Relaxed structures from a DFT study of interstitial H near the interface of SiO2 on GaN(1-100)

They can include metastable forms and reference structures, such as a clean host or a free molecule. Learned potentials proposed many of the starting structures, and made any amorphous part.

A periodic cell (Ga160H9N160O140Si70, charge +1), relaxed in HSE06:
539
Lattice="12.7344 10.3688 0 -12.7344 10.3688 0 -0.7418 0.9081 25.2844" pbc="T T T"
N -1.842 4.706 0.411
N -1.826 15.062 0.434
Ga -1.825 2.734 0.585
N 4.588 4.841 0.632
Ga 1.397 8.05 0.604
N 10.859 9.877 0.648
N -11.268 10.026 0.582
N 1.467 10.042 0.609
Ga -1.825 13.081 0.611
N 4.571 15.201 0.642
Ga 1.41 2.809 0.695
N -5.026 4.618 0.698
N 1.401 4.755 0.67
Ga -1.801 7.942 0.658
Ga -4.993 8.021 0.699
Ga 7.734 8.027 0.698
N -1.882 9.897 0.652
Ga 1.41 13.146 0.711
N -5.002 14.988 0.701
N 1.401 15.107 0.688
Ga -1.805 18.302 0.692
Ga 1.404 18.445 0.701
Ga -8.175 8.051 0.802
Ga 4.556 8.06 0.806
N -8.115 10.006 0.824
N 4.629 10.015 0.83
Ga 4.599 13.242 0.814
Ga -8.136 13.253 0.8
N -5.038 9.991 0.904
N 7.705 9.994 0.902
Ga -5.003 13.069 0.933
Ga 7.736 13.072 0.933
Ga -0.219 0.25 1.504
Ga -3.397 5.367 1.544
Ga -0.251 5.431 1.469
Ga -0.211 10.601 1.507
Ga -0.243 15.768 1.502
N -0.218 2.19 1.569
Ga 2.976 5.486 1.594
N -3.393 7.316 1.627
N -0.182 7.382 1.588
N -0.222 12.554 1.588
Ga -3.393 15.722 1.563
Ga 2.976 15.832 1.613
N -3.382 17.674 1.619
N -0.175 17.738 1.593
Ga -6.562 5.423 1.659
Ga 6.178 5.428 1.658
N -6.579 7.368 1.683
N 2.925 7.426 1.671
N 6.168 7.372 1.688
Ga -3.389 10.581 1.726
Ga 2.993 10.646 1.698
Ga 9.346 10.589 1.725
Ga -9.735 10.661 1.696
N -3.336 12.527 1.724
N 9.412 12.529 1.716
N -9.75 12.603 1.683
N 2.99 12.598 1.696
N 2.922 17.785 1.677
Ga -6.585 10.64 1.836
Ga 6.152 10.639 1.839
N -6.621 12.579 1.828
N 6.124 12.577 1.833
N -0.228 4.788 3.344
Ga -0.222 2.828 3.416
N -3.385 4.776 3.413
N 2.976 4.812 3.431
Ga -0.2 8.006 3.427
N -0.205 9.971 3.38
Ga -0.222 13.183 3.431
N -3.381 15.142 3.425
N -0.226 15.152 3.363
N 2.974 15.178 3.445
Ga -0.2 18.378 3.448
N -0.201 20.339 3.369
Ga -3.359 2.825 3.517
Ga 2.97 2.858 3.506
Ga -9.786 8.026 3.52
Ga -6.574 8 3.525
Ga -3.382 7.971 3.468
Ga 2.945 8.024 3.504
Ga 6.161 8.001 3.528
Ga 9.353 7.972 3.472
N -3.383 9.93 3.525
N 9.357 9.929 3.52
N -9.769 9.981 3.494
N 2.97 9.981 3.503
Ga -3.364 13.186 3.525
Ga 2.972 13.217 3.516
N -6.576 15.171 3.493
N 6.155 15.171 3.496
N -6.587 9.95 3.606
N 6.154 9.95 3.609
Ga -6.584 13.221 3.606
Ga 6.156 13.22 3.61
Ga -1.787 5.42 4.345
Ga 1.355 5.429 4.338
N -1.769 2.18 4.405
N 1.359 2.207 4.375
Ga -4.962 5.421 4.393
Ga 4.55 5.443 4.402
N -8.192 7.386 4.424
N -4.972 7.366 4.418
N -1.776 7.369 4.386
N 1.359 7.38 4.411
N 4.544 7.387 4.423
N 7.769 7.365 4.417
Ga -11.378 10.622 4.375
Ga -1.771 10.588 4.385
Ga 1.356 10.614 4.377
Ga 10.965 10.594 4.383
N -1.775 12.548 4.413
N -4.961 12.555 4.446
N 1.361 12.573 4.385
N 7.782 12.556 4.444
Ga -4.965 15.789 4.397
Ga -1.788 15.784 4.359
Ga 1.358 15.793 4.355
Ga 4.554 15.808 4.41
N -1.775 17.736 4.387
N 1.36 17.747 4.415
Ga -8.192 10.618 4.46
Ga -4.965 10.595 4.455
Ga 4.545 10.614 4.462
Ga 7.773 10.597 4.455
N -8.196 12.571 4.455
N 4.545 12.571 4.46
Ga -1.792 2.829 6.236
Ga 1.364 2.836 6.219
N -4.971 4.784 6.23
N -1.796 4.785 6.194
N 1.365 4.791 6.187
N 4.561 4.795 6.236
Ga -1.778 8.006 6.234
N -11.365 9.973 6.209
N -1.783 9.961 6.223
N 1.37 9.972 6.214
N 10.954 9.961 6.219
Ga -1.794 13.195 6.242
Ga 1.365 13.201 6.226
N -4.971 15.153 6.232
N -1.796 15.153 6.204
N 1.365 15.159 6.198
N 4.561 15.163 6.242
Ga -1.778 18.376 6.239
Ga -8.186 8.016 6.272
Ga -4.975 8.008 6.259
Ga 1.372 8.016 6.25
Ga 4.548 8.016 6.268
Ga 7.761 8.008 6.26
N -8.19 9.967 6.271
N -4.976 9.96 6.274
N 4.549 9.967 6.274
N 7.763 9.96 6.273
Ga -8.181 13.21 6.274
Ga -4.968 13.198 6.273
Ga 4.556 13.208 6.278
Ga 7.77 13.199 6.271
Ga 1.373 18.386 6.259
Ga -0.215 5.425 7.144
Ga 2.952 5.431 7.136
N -9.784 12.563 7.143
N 2.953 12.563 7.147
Ga 2.954 15.799 7.144
N -0.213 2.19 7.151
Ga -3.376 5.419 7.153
N -6.585 7.376 7.166
N -3.368 7.371 7.153
N -0.198 7.377 7.199
N 2.954 7.383 7.197
N 6.151 7.376 7.164
Ga -9.786 10.609 7.164
Ga -6.584 10.605 7.163
Ga -3.371 10.602 7.158
Ga -0.206 10.602 7.159
Ga 2.95 10.607 7.164
Ga 6.153 10.605 7.163
Ga 9.366 10.604 7.158
N -6.573 12.563 7.162
N -3.379 12.559 7.181
N -0.215 12.559 7.155
N 6.167 12.563 7.162
N 9.36 12.56 7.179
Ga -6.569 15.794 7.152
Ga -3.377 15.787 7.158
Ga -0.216 15.793 7.154
Ga 6.168 15.794 7.155
N -3.367 17.739 7.155
N -0.198 17.746 7.202
N 2.954 17.752 7.201
Ga -0.205 20.973 7.158
Ga -0.223 2.834 8.979
N -3.381 4.782 8.993
N -0.22 4.79 8.984
N 2.954 4.792 8.966
Ga -6.591 8.013 9.008
Ga -3.364 8.013 8.986
Ga 6.144 8.013 9.005
N -9.779 9.968 8.989
N -6.59 9.963 8.981
N -3.382 9.969 8.987
N -0.205 9.963 8.988
N 2.956 9.968 8.989
N 6.146 9.964 8.982
N 9.355 9.969 8.986
Ga -9.774 13.203 8.969
Ga -6.57 13.207 8.993
Ga -3.392 13.2 9.022
Ga -0.224 13.202 8.983
Ga 2.961 13.203 8.971
Ga 6.167 13.207 8.993
Ga 9.345 13.2 9.02
N -6.564 15.16 8.989
N -3.381 15.151 8.997
N -0.221 15.16 8.993
N 2.954 15.162 8.973
N 6.17 15.16 8.992
Ga -3.363 18.382 8.988
N -0.204 20.331 8.987
Ga -0.18 8.014 9.054
Ga 2.956 8.023 9.056
Ga -0.18 18.383 9.06
Ga 2.956 18.392 9.061
N -1.799 2.198 9.936
N 1.369 2.175 9.858
Ga -4.965 5.403 9.935
Ga -1.803 5.411 9.946
Ga 4.557 5.437 9.872
Ga 1.37 5.452 9.903
N -4.97 7.357 9.858
N -1.781 7.365 9.946
N 7.765 7.357 9.857
Ga -11.356 10.579 9.936
Ga -8.184 10.591 9.907
Ga -4.997 10.621 9.872
Ga -1.789 10.606 9.907
Ga 1.379 10.579 9.934
Ga 4.551 10.591 9.906
Ga 7.739 10.621 9.872
Ga 10.947 10.606 9.907
N 1.369 12.545 9.859
N -8.169 12.552 9.864
N -4.995 12.578 9.949
N -1.801 12.567 9.938
N 4.566 12.553 9.864
N 7.742 12.578 9.948
Ga -4.966 15.772 9.936
Ga 1.37 15.822 9.911
Ga 4.558 15.807 9.877
N -1.781 17.733 9.949
N -8.184 7.389 9.98
N 4.551 7.388 9.975
Ga -1.806 15.779 9.953
N 1.4 7.397 10.073
N 1.4 17.767 10.079
Ga 1.375 2.868 11.636
Ga -4.963 8.033 11.643
Ga 7.772 8.032 11.643
Ga 1.374 13.239 11.636
N 1.36 4.83 11.71
N 4.561 4.799 11.673
N -8.202 9.957 11.725
N -5.015 9.977 11.668
N -1.786 9.952 11.72
N 4.531 9.957 11.723
N 7.721 9.977 11.669
N 10.948 9.951 11.72
Ga -8.181 13.211 11.665
Ga 4.551 13.214 11.664
N 1.36 15.203 11.719
N 4.559 15.171 11.679
Ga -1.794 2.847 11.774
N -4.947 4.774 11.794
N -1.827 4.794 11.796
Ga -8.159 8.023 11.848
Ga -1.777 8.004 11.768
Ga 4.575 8.022 11.841
N -11.351 9.93 11.758
N 1.385 9.93 11.754
Ga -5.022 13.2 11.813
Ga -1.795 13.215 11.776
Ga 7.713 13.2 11.812
N -4.949 15.143 11.794
N -1.831 15.164 11.804
Ga -1.778 18.372 11.773
Ga 1.411 8.011 12.01
Ga 1.41 18.381 12.018
N -9.786 12.592 12.514
N 2.947 12.597 12.515
N -0.166 2.145 12.612
Ga 2.983 5.406 12.647
N -6.485 7.331 12.609
N 6.249 7.331 12.604
N -3.414 7.422 12.642
Ga -3.41 10.58 12.586
Ga 9.325 10.579 12.588
N -3.398 12.513 12.635
N -0.165 12.514 12.608
N 9.338 12.513 12.635
Ga -6.59 15.744 12.648
N -3.415 17.788 12.646
Ga -0.213 5.368 12.742
Ga -6.6 10.545 12.662
Ga -0.202 10.544 12.687
Ga 6.133 10.543 12.661
Ga -9.774 10.612 12.714
Ga 2.959 10.615 12.713
N -6.643 12.507 12.725
N 6.089 12.507 12.718
Ga 6.147 15.743 12.65
Ga 2.984 15.78 12.659
Ga -0.204 20.914 12.689
Ga -3.39 5.442 12.803
Ga -0.216 15.735 12.75
Ga -3.397 15.807 12.813
N -0.243 7.322 12.898
N -0.244 17.691 12.907
N 3.101 7.364 13.094
N 3.102 17.74 13.11
H -3.369 12.782 13.618
H 9.368 12.783 13.617
O 2.883 4.441 14.145
Si 0.04 2.764 14.24
O -0.179 4.343 14.242
Si 6.372 7.964 14.249
Si -3.517 8.181 14.248
O -6.64 9.535 14.182
O 6.094 9.533 14.18
O -3.576 9.773 14.181
O 9.164 9.771 14.182
H -9.848 10.271 14.195
H 2.882 10.282 14.194
Si 0.033 13.126 14.24
Si -9.842 13.227 14.156
Si 2.887 13.23 14.157
O -0.196 14.704 14.249
O -6.752 14.775 14.175
O 2.875 14.815 14.156
O 5.981 14.771 14.175
Si -6.359 7.966 14.252
O -0.225 9.611 14.258
Si -6.983 13.207 14.329
Si 5.746 13.202 14.323
Si -3.519 18.547 14.25
O -0.235 19.985 14.262
Si -0.585 8.076 14.503
Si -0.59 18.448 14.509
O -3.256 5.052 14.581
O -3.299 15.409 14.594
O 1.507 2.297 14.777
O -8.465 12.717 14.812
O 1.502 12.667 14.777
O 4.263 12.719 14.81
O -7.523 7.086 14.947
O 5.209 7.077 14.936
Si 3.632 7.476 14.873
O -4.903 7.602 14.883
O 7.827 7.603 14.884
O -2.128 7.758 14.929
Si 3.637 17.86 14.893
O -2.132 18.121 14.934
O -1.086 12.289 15.045
O -1.081 1.947 15.064
O 6.645 12.516 15.439
O -6.078 12.542 15.454
O 0.161 7.385 15.747
O -9.043 8.92 15.704
O 3.679 8.909 15.669
O 2.848 6.443 15.828
O 0.161 17.768 15.758
O 2.856 16.828 15.854
Si -3.378 4.732 16.149
Si -3.392 15.082 16.163
O -4.834 4.135 16.466
O -4.855 14.53 16.539
Si -1.362 2.332 16.601
O -2.341 3.581 16.607
Si -1.388 12.655 16.583
O -2.38 13.894 16.575
Si -5.489 13.097 16.845
Si 7.266 13.084 16.808
O 8.244 11.861 17.126
O -3.17 5.896 17.247
O -4.517 11.875 17.174
O 0.036 2.751 17.28
Si -8.844 9.171 17.308
Si 3.885 9.157 17.272
O 0.001 13.081 17.271
O -3.107 16.236 17.258
Si 0.09 7.578 17.365
O -1.987 11.392 17.385
O 10.779 11.439 17.414
Si 0.097 17.964 17.374
Si 2.78 6.41 17.457
Si 2.778 16.792 17.481
O 0.386 9.151 17.587
O 2.778 10.279 17.64
O 0.417 19.534 17.594
O -9.937 10.308 17.683
O 1.241 6.582 17.918
O 3.63 7.699 17.949
O 1.234 16.954 17.933
O -9.137 7.725 17.991
O -7.461 9.625 18.041
O 5.268 9.642 17.986
O 3.4 5.085 18.137
O -6.462 13.342 18.095
O 6.321 13.365 18.071
O -1.262 7.274 18.168
Si -3.382 11.474 18.201
Si 9.357 11.473 18.181
O 3.422 15.485 18.168
O -1.256 17.685 18.186
Si -11.299 10.008 18.498
Si 1.433 9.971 18.483
Si -2.64 6.565 18.61
Si -2.611 16.926 18.62
Si 0.421 2.523 18.827
O -3.726 10.073 18.842
O 9.039 10.05 18.797
Si 0.438 12.859 18.805
O -3.801 7.557 19.126
O -11.949 11.346 19.075
O 0.807 11.319 19.064
O 1.671 13.804 19.069
O -3.794 17.9 19.129
O 1.644 3.456 19.166
O -3.281 12.645 19.314
O 9.392 12.637 19.308
Si 3.106 14.4 19.336
Si 3.093 4.056 19.356
O 4.18 13.213 19.398
Si 5.762 12.959 19.518
O -8.578 13.227 19.456
Si -7.112 9.859 19.631
Si 5.617 9.884 19.574
Si -6.998 12.95 19.555
O 1.848 8.99 19.675
O 1.818 19.425 19.73
O -0.802 2.953 19.77
Si 8.529 8.921 19.809
O 6.068 11.413 19.811
O -0.743 13.308 19.79
O -2.332 5.638 19.927
Si -4.186 8.929 19.858
O -6.722 11.403 19.87
O -2.276 16.012 19.943
O 6.92 8.999 20.01
O -5.8 9.003 20.079
Si -2.178 2.449 20.415
Si -2.114 12.775 20.427
O 4.301 9.639 20.504
O -8.426 9.557 20.565
O 6.411 13.805 20.746
O 3.098 4.765 20.796
Si 2.93 8.82 20.84
O -6.306 13.787 20.768
O 3.081 15.05 20.809
Si -9.818 8.774 20.851
O 3.276 17.6 20.942
O 3.4 7.305 20.968
O -1.851 11.291 20.966
O 10.824 11.346 20.998
O -4.545 15.72 21.141
O -4.6 5.389 21.165
O 5.498 5.806 21.246
O -3.309 9.104 21.225
O 9.374 9.124 21.203
O 5.44 16.184 21.227
Si -3.001 5.13 21.317
Si -2.951 15.46 21.313
O -2.689 3.546 21.471
Si 3.903 5.919 21.54
O -2.62 13.886 21.48
Si 6.676 15.179 21.546
Si 3.847 16.242 21.536
Si -6.007 15.165 21.551
O -0.72 19.422 21.701
O -0.673 9.006 21.782
Si -2.022 9.921 21.799
Si -2.096 20.327 21.768
O 2.062 9.197 22.138
O -10.7 9.113 22.186
O -2.408 5.792 22.705
O -2.377 16.131 22.719
Si 0.539 19.759 22.662
Si 0.586 9.314 22.79
O 3.511 5.794 23.117
O -12.416 10.93 23.087
O 0.312 10.895 23.128
O 3.461 16.151 23.119
O -5.931 15.089 23.177
O 6.684 15.075 23.17
O -2.21 10.431 23.315
O 10.523 10.373 23.324
O 8.221 11.042 23.828
O -4.523 11.056 23.835
O -10.104 11.242 23.841
O -7.31 11.066 23.891
O 5.435 11.083 23.893
O 2.632 11.277 23.857
O -4.477 6.627 23.96
O -4.415 17.054 24.006
Si -2.869 6.481 24.105
O -7.131 6.836 24.145
O 5.656 6.828 24.133
Si -2.825 16.796 24.128
H -0.691 18.546 24.117
O 0.293 18.85 24.089
O 0.564 8.448 24.15
Si -5.85 5.877 24.257
Si -2.989 11.409 24.293
Si 9.751 11.391 24.293
Si -11.621 11.678 24.261
Si 1.099 11.669 24.272
Si -5.791 16.263 24.265
O -2.611 2.574 24.368
O 0.804 2.861 24.377
Si 4.063 6.627 24.372
O -2.298 7.931 24.38
O -2.647 12.973 24.373
O 0.791 13.232 24.382
Si 4.018 16.978 24.379
O -2.131 18.233 24.394
O -9.332 8.072 24.538
O 3.501 8.103 24.524
H -5.707 8.741 24.467
H 7.044 8.752 24.468
Si -5.878 11.541 24.547
Si 6.868 11.546 24.544
Si -8.702 11.666 24.502
Si 4.036 11.677 24.507
O -8.684 13.257 24.545
O 4.09 13.269 24.554
O -5.818 13.114 24.656
O 6.978 13.117 24.654
H 0.691 5.996 24.989
H 0.705 16.302 24.995
